Simulation summary

monoclinic SnSi$_{3}$O$_{8}$ (space group C2, #5), neutral oxygen vacancy (site 3 of 4), periodic cell with 24 atoms by DFT (r2SCAN) (remark: doubtful: the result may have an error that comes from the set-up or the analysis) -> average nearest-neighbor outward relaxation at the defect site -0.140 Å
tetragonal Pt$_{9}$AuCu$_{2}$ (space group P4/mmm, #123), neutral platinum vacancy (site 1 of 4), periodic cell with 48 atoms by DFT (r2SCAN) -> average nearest-neighbor outward relaxation at the defect site -0.051 Å, maximum change in position of a host atom 0.141 Å
monoclinic FrAg$_{2}$CuSe$_{2}$ (space group C2/m, #12), neutral francium vacancy, periodic cell with 24 atoms by DFT (r2SCAN) -> average nearest-neighbor outward relaxation at the defect site -0.018 Å, maximum change in position of a host atom 0.065 Å
tetragonal CaGa$_{3}$Al (space group I4mm, #107), neutral gallium antisite on the aluminum site, periodic cell with 25 atoms by DFT (r2SCAN) -> average nearest-neighbor outward relaxation at the defect site -0.020 Å, maximum change in position of a host atom 0.030 Å
tetragonal HfW$_{3}$N$_{2}$ (space group P4mm, #99), neutral tungsten vacancy (site 3 of 3), periodic cell with 24 atoms by DFT (r2SCAN) -> average nearest-neighbor outward relaxation at the defect site 0.110 Å, maximum change in position of a host atom 0.158 Å
tetragonal SrZnSbF (space group P4/nmm, #129), neutral antimony vacancy, periodic cell with 32 atoms by DFT (r2SCAN) -> average nearest-neighbor outward relaxation at the defect site -0.323 Å, maximum change in position of a host atom 0.323 Å
tetragonal Ba$_{2}$RhPdGa (space group P4/nmm, #129), neutral palladium antisite on the gallium site, periodic cell with 30 atoms by DFT (r2SCAN) -> average nearest-neighbor outward relaxation at the defect site -0.124 Å, maximum change in position of a host atom 0.157 Å
In4AlAs4Sb (space group I-4m2), neutral Al-on-As antisite (next to 4 In), 30-atom cell by DFT (r2SCAN) -> average nearest-neighbor outward relaxation at the defect site 0.004 Å, maximum change in position of a host atom 0.078 Å
CdHgZn4S6 (space group P3m1), neutral S vacancy (site 1 of 6), 36-atom cell by DFT (r2SCAN) -> average nearest-neighbor outward relaxation at the defect site -0.348 Å, maximum change in position of a host atom 0.595 Å
hexagonal Au$_{2}$Sn$_{3}$ (space group P6$_{3}$/mmc, #194), neutral tin vacancy (4-fold site), periodic cell with 40 atoms by DFT (r2SCAN) -> average nearest-neighbor outward relaxation at the defect site 0.056 Å, maximum change in position of a host atom 0.219 Å
La5Ga2Sn (space group I4/mcm), neutral La vacancy (6-fold site), 32-atom cell by DFT (r2SCAN) -> average nearest-neighbor outward relaxation at the defect site 0.015 Å, maximum change in position of a host atom 0.658 Å
orthorhombic In$_{2}$Al$_{3}$As$_{3}$Sb$_{2}$ (space group Imm2, #44), neutral antimony antisite on the aluminum site (site 3 of 3), periodic cell with 50 atoms by DFT (r2SCAN) -> average nearest-neighbor outward relaxation at the defect site 0.272 Å, maximum change in position of a host atom 0.416 Å
monoclinic AuCu$_{6}$Sn$_{5}$ (space group Pm, #6), neutral tin antisite on the copper site (next to 1 Au, 2 Cu and 5 Sn), periodic cell with 24 atoms by DFT (r2SCAN) -> average nearest-neighbor outward relaxation at the defect site 0.192 Å, maximum change in position of a host atom 0.467 Å
monoclinic MnTe$_{2}$S$_{6}$ (space group C2/m, #12), neutral sulfur vacancy (next to 1 Mn), periodic cell with 27 atoms by r2SCAN+rVV10 -> average nearest-neighbor outward relaxation at the defect site 0.199 Å, maximum change in position of a host atom 0.296 Å
orthorhombic InGa$_{4}$AlP$_{6}$ (space group Pmm2, #25), neutral gallium vacancy (site 2 of 4), periodic cell with 24 atoms by DFT (r2SCAN) -> average nearest-neighbor outward relaxation at the defect site -0.021 Å, maximum change in position of a host atom 0.130 Å
Pd2ZnIn (space group P4/mmm), neutral In-on-Pd antisite, 32-atom cell by DFT (r2SCAN) -> average nearest-neighbor outward relaxation at the defect site 0.045 Å, maximum change in position of a host atom 0.178 Å